With PET-MAD-S 1.6 (machine-learned potential), we obtain for IrNi₃GeSi₃ (space group Pm) (+0.75% biaxial strain parallel to (001)) a ΔE vs. the undeformed cell of 1.160 meV/atom and an average in-plane normal stress (+ tensile, − compressive) of 1.884 GPa. Calculations on MoSSe (space group P-3m1) with PBE+D3(BJ) yield an incompressibility of 59 GPa. Calculations on WO3 (space group P4/nmm) (-3% biaxial strain in the (001) plane) with PBEsol (remark: without LO-TO splitting) yield a top zone-centre optical mode of 1131 cm-1. With r2SCAN, we obtain for Mo₃ReS₈ (space group P-6m2) (+2% axial strain in the [11-20] direction) a density of states within about 0.4 eV of the Fermi energy of 0.249 states/eV per atom. With SCAN, we obtain for Zr3Mo2N5 (space group R-3m) a V/N of 11.2 Å³/atom. With LDA, we obtain for a two-dimensional structure of tantalum(IV) telluride (TaTe₂) a density of states within about 0.2 eV of the Fermi energy of 1.006 states/eV per atom and a mean in-plane stiffness (2D Young's modulus) of 66.56 N/m. Calculations on GdYGe₂ (space group Amm2) (+1% biaxial (100) strain at constant perpendicular cell length) with PBEsol yield a density of states within about 0.2 eV of the Fermi energy of 0.574 states/eV per atom, a mean carrier speed at the Fermi energy of 3.986 10⁵ m/s, a spin polarization P close to the Fermi level of -12.96 %, a highest spin moment of any atom of 6.998 μ_B, a ΔE vs. the undeformed cell of 2.805 meV/atom and an average in-plane normal stress (+ tensile, − compressive) of 1.979 GPa. With HSE06, we obtain for LiVF₃ (space group P6₃/mmc) (fixed LiTaF₃ cell) a highest spin moment of any atom of 2.321 μ_B.